Calculated properties

We ran r²SCAN-D4//ωB97X-D3(BJ) on the gas-phase oxidative addition Mo(EtCp)2 + NH3 → MoH(EtCp)2(NH2) (remark: the same calculation in ωB97M-V missed its lab check on transition metals' reaction enthalpies) and found that its molar reaction enthalpy Δ_rH at T = 298 K is -62.6 kJ mol⁻¹.

We ran PBE0-D3(BJ)//ωB97X-D3(BJ) on the gas-phase reaction TaCl₄F + HF → TaCl₃F₂ + HCl (remark: the same calculation in ωB97M-V missed its lab check on transition metals' reaction enthalpies) and found that its molar reaction enthalpy Δ_rH at T = 298 K is -30.5 kJ mol⁻¹.

When the homogeneous gas reaction in which SiH₂I₂ and Al(CH₃)₂Cl swap ligands to yield SiHClI₂ and AlH(CH₃)₂ is calculated with PBE0-D3(BJ)//ωB97X-D3(BJ) (remark: not checked against measurements), the molar reaction enthalpy Δ_rH at T = 298 K is 83.9 kJ mol⁻¹.

When the gas-phase ligand exchange Hf(N(CH3)2)3Cp + Al(CH3)3 → Hf(N(CH3)2)2(CH3)Cp + Al(N(CH3)2)(CH3)2 is calculated with PW6B95-D3(BJ)//ωB97X-D3(BJ) (remark: not checked against measurements), the molar reaction enthalpy Δ_rH at T = 298 K is 0.5 kJ mol⁻¹.

When the gas-phase protolysis Hf(CH3O)4 + HBr → Hf(CH3O)3Br + CH3OH is calculated with ωB97M-V//ωB97X-D3(BJ) (remark: this method missed its lab check on transition metals' reaction enthalpies), the molar reaction enthalpy Δ_rH at T = 298 K is -37.6 kJ mol⁻¹, the reaction Gibbs energy Δ_rG at 100 °C and 1 bar is -43.7 kJ mol⁻¹, the reaction Gibbs energy Δ_rG at 200 °C and 1 bar is -46.2 kJ mol⁻¹, the reaction Gibbs energy Δ_rG at 300 °C and 1 bar is -48.8 kJ mol⁻¹ and the reaction Gibbs energy Δ_rG at 400 °C and 1 bar is -51.4 kJ mol⁻¹.

When the gas-phase insertion MoH2(EtCp)2 + SiH2 → MoH(EtCp)2(SiH3) is calculated with PW6B95-D3(BJ)//ωB97X-D3(BJ) (remark: the same calculation in ωB97M-V missed its lab check on transition metals' reaction enthalpies), the molar reaction enthalpy Δ_rH at T = 298 K is -283.5 kJ mol⁻¹.

When the bimolecular gas-phase abstraction step CF₃ + Sn(CH₃)₄ → CHF₃ + Sn(CH₂)(CH₃)₃ is calculated with r²SCAN-D4//ωB97X-D3(BJ), the molar reaction enthalpy Δ_rH at T = 298 K is -10.5 kJ mol⁻¹.

We ran PBE0-D3(BJ)//ωB97X-D3(BJ) on the gas-phase oxidative addition of CH₃OH to Ir(CH₂CHCH₂)(CO)₃ to form IrH(CH₂CHCH₂)(CH₃O)(CO)₃ (remark: the same calculation in ωB97M-V missed its lab check on transition metals' reaction enthalpies) and found that its molar reaction enthalpy Δ_rH at T = 298 K is 72.0 kJ mol⁻¹.

When the gas-phase ligand exchange SiH2(CH3)(N(CH3)2) + AlH3 → SiH3N(CH3)2 + AlH2(CH3) is calculated with PBE0-D3(BJ)//ωB97X-D3(BJ) (remark: not checked against measurements), the molar reaction enthalpy Δ_rH at T = 298 K is 2.5 kJ mol⁻¹.

We ran r²SCAN-D4//ωB97X-D3(BJ) on the gas-phase reaction Ga(OH)₂F + H₂O → Ga(OH)₃ + HF and found that its molar reaction enthalpy Δ_rH at T = 298 K is 28.2 kJ mol⁻¹.

When the gas-phase ligand exchange Rh(EtCp)(chd) + Al(CH3)3 → Rh(CH3)(chd) + Al(EtCp)(CH3)2 (chd: 1,3-cyclohexadiene) is calculated with PW6B95-D3(BJ)//ωB97X-D3(BJ) (remark: not checked against measurements), the molar reaction enthalpy Δ_rH at T = 298 K is 177.0 kJ mol⁻¹.

When the gas-phase reaction SnH₂Cl₂ + H₂ → SnH₃Cl + HCl is calculated with r²SCAN-D4//ωB97X-D3(BJ), the molar reaction enthalpy Δ_rH at T = 298 K is 77.6 kJ mol⁻¹.

When the gas-phase ligand exchange Rh(CH2CHCH2)(CO)2 + SiCl(CH3)3 → RhCl(CO)2 + Si(CH2CHCH2)(CH3)3 is calculated with r²SCAN-D4//ωB97X-D3(BJ) (remark: not checked against measurements), the molar reaction enthalpy Δ_rH at T = 298 K is 140.3 kJ mol⁻¹.

We ran CCSD(T)//ωB97X-D3(BJ) on the homogeneous gas reaction in which Sn(CH₃)₄ and Zn(C₂H₅)₂ swap ligands to yield Sn(C₂H₅)(CH₃)₃ and Zn(C₂H₅)(CH₃) (remark: not checked against measurements) and found that its molar reaction enthalpy Δ_rH at T = 298 K is -8.0 kJ mol⁻¹.

We ran r²SCAN-D4//PBE0-D3(BJ) on the gas-phase reaction CH2CHNCCH2 → CH2CNH + C2H2 (remark: not checked against measurements) and found that its enthalpy change for the reaction at 298 K is 159.8 kJ mol⁻¹.

We ran PW6B95-D3(BJ)//ωB97X-D3(BJ) on the gas-phase ligand exchange Ir(acac)3 + AlH3 → IrH(acac)2 + AlH2(acac) (acac: acetylacetonate) (remark: not checked against measurements) and found that its molar reaction enthalpy Δ_rH at T = 298 K is -190.2 kJ mol⁻¹.

When the gas-phase protolysis Ti(CH3)Cl3 + (CH3)3CNH2 → Ti((CH3)3CNH)Cl3 + CH4 is calculated with PW6B95-D3(BJ)//ωB97X-D3(BJ) (remark: the same calculation in ωB97M-V missed its lab check on transition metals' reaction enthalpies), the molar reaction enthalpy Δ_rH at T = 298 K is -124.4 kJ mol⁻¹.

We ran CCSD(T)//ωB97X-D3(BJ) on the gas-phase reaction IrCl(CO)₃ + HI → IrI(CO)₃ + HCl (remark: the same calculation in ωB97M-V missed its lab check on transition metals' reaction enthalpies) and found that its molar reaction enthalpy Δ_rH at T = 298 K is -40.7 kJ mol⁻¹.

We ran CCSD(T)//ωB97X-D3(BJ) on the homogeneous gas reaction in which ReCl₅ and AlH(CH₃)₂ swap ligands to yield ReHCl₄ and Al(CH₃)₂Cl (remark: not checked against measurements; strong spin-orbit coupling is left out) and found that its molar reaction enthalpy Δ_rH at T = 298 K is -112.8 kJ mol⁻¹.

When the gas-phase protolysis Pt(CH3)(cod)F + HF → Pt(cod)F2 + CH4 (cod: 1,5-cyclooctadiene) is calculated with ωB97M-V//ωB97X-D3(BJ) (remark: this method missed its lab check on transition metals' reaction enthalpies), the molar reaction enthalpy Δ_rH at T = 298 K is -23.9 kJ mol⁻¹, the reaction Gibbs energy Δ_rG at 100 °C and 1 bar is -19.0 kJ mol⁻¹, the reaction Gibbs energy Δ_rG at 200 °C and 1 bar is -17.6 kJ mol⁻¹, the reaction Gibbs energy Δ_rG at 300 °C and 1 bar is -16.1 kJ mol⁻¹ and the reaction Gibbs energy Δ_rG at 400 °C and 1 bar is -14.4 kJ mol⁻¹.

When the homogeneous gas reaction in which HfH(CH₃O)₃ and AlH₃ swap ligands to yield HfH₂(CH₃O)₂ and AlH₂(CH₃O) is calculated with CCSD(T)//ωB97X-D3(BJ) (remark: not checked against measurements), the molar reaction enthalpy Δ_rH at T = 298 K is 51.0 kJ mol⁻¹.

We ran PW6B95-D3(BJ)//ωB97X-D3(BJ) on the homogeneous gas reaction in which WH₂Cl₄ and AlH₃ swap ligands to yield WH₃Cl₃ and AlH₂Cl (remark: not checked against measurements) and found that its molar reaction enthalpy Δ_rH at T = 298 K is -116.5 kJ mol⁻¹.

When the gas-phase reaction Rh(NH₂)F₅ + NH₃ → Rh(NH₂)₂F₄ + HF is calculated with ωB97M-V//ωB97X-D3(BJ) (remark: this method missed its lab check on transition metals' reaction enthalpies; spin-contaminated), the molar reaction enthalpy Δ_rH at T = 298 K is -143.2 kJ mol⁻¹, the reaction Gibbs energy Δ_rG at 100 °C and 1 bar is -141.2 kJ mol⁻¹, the reaction Gibbs energy Δ_rG at 200 °C and 1 bar is -141.2 kJ mol⁻¹, the reaction Gibbs energy Δ_rG at 300 °C and 1 bar is -141.4 kJ mol⁻¹ and the reaction Gibbs energy Δ_rG at 400 °C and 1 bar is -141.9 kJ mol⁻¹.

When the homogeneous gas reaction in which HfI₄ and Zn(C₂H₅)₂ swap ligands to yield Hf(C₂H₅)I₃ and Zn(C₂H₅)I is calculated with PBE0-D3(BJ)//ωB97X-D3(BJ) (remark: not checked against measurements), the molar reaction enthalpy Δ_rH at T = 298 K is -10.0 kJ mol⁻¹.